| Formula | Symmetry | Case | Functional | Remark | Result |
|---|---|---|---|---|---|
| reaction Ir(C2H4)2Cp(g) + 23/2 H2(g) → Ir(s) + 9 CH4(g) | - | - | RPBE//rev-vdW-DF2 | this method missed its lab check, putting depositions too far uphill | ΔE_elec of reaction -11.69 eV; ΔG at 200 °C with each gas at 1 bar -8.41 eV; ΔG at 300 °C with each gas at 1 bar -8.08 eV; ΔG at 400 °C with each gas at 1 bar -7.71 eV |
| thermal ALD of NiSi on Ni/Si-terminated NiSi(111) from Ni(tmeda)Cl2, then SiH2Cl2 | - | doses: 10 Pa for 2 s then 100 Pa for 10 s, with 5 s purges, tmeda: tetramethylethylenediamine | a mean-field microkinetic model on rev-vdW-DF2 (worse than guessing on published processes) | this model missed its lab check; growth from the precursor alone may be false; the model has no sink for the precursor's carbon, so any that stays limits growth; some by-products' volatility is assumed; rests on which adsorbates are assumed to crowd each other; a dose's limit may be the assumed depth at some temperatures | low-temperature edge of the ALD window for temperatures scanned from 50 to 400 °C 350 °C |
| a single Ru adatom on Ru(0001) with Pt in a quarter of its top layer | - | - | RPBE | the same calculation in r2SCAN+rVV10 missed its lab check on metal adatoms; the added element's arrangement is assumed | adsorption energy relative to the free atom (negative = bound) -4.755 eV |
| gaseous Pt(PMe3) | - | name: (trimethylphosphine)platinum | r2SCAN-D4//ωB97X-D3(BJ) | not checked against measurements; more diffuse functions might bind the anion more | adiabatic electron affinity Eea 0.35 eV; negative-ion vertical detachment energy 0.42 eV |
| product adduct of the vapor-phase abstraction step MoO2Cl2 + H → MoO2Cl + HCl | - | doublet state | PW6B95-D3(BJ)//ωB97X-D3(BJ) | not checked against measurements | enthalpy relative to the separated reactants at 298 K -63.3 kJ mol⁻¹ |
| 3C-silicon carbide | F-43m, #216 | interstitial C (C_i), ground-state structure at each charge state q | HSE | not checked against measurements | minimum eigenvalue of the elastic dipole tensor P(q = +1), electron chemical potential at the VBM (positive for a defect that expands the host) 8.6 eV; middle eigenvalue of the elastic dipole tensor, charge state +1, EF at the valence band maximum (positive for lattice expansion) 18.4 eV; largest elastic dipole eigenvalue at charge +1, Fermi energy at the valence-band maximum (positive if the lattice expands) 24.2 eV |
| magnesium oxide | - | Fe replacing Mg (Fe_Mg), ground-state structure at each charge state q | HSE | not checked against measurements | transition level ε(+/0) measured from the VBM 2.99 eV; linear pressure coefficient of ε(+1/0) − E_VBM 9 meV/GPa; ∂(E_CBM − ε(+1/0))/∂P 55 meV/GPa |
| the reactant complex of the gas-phase protolysis WH2Cp2 + HCl → WHCp2Cl + H2 | - | singlet | PW6B95-D3(BJ)//ωB97X-D3(BJ) | not checked against measurements | enthalpy relative to the separated reactants at 298 K -33.5 kJ mol⁻¹ |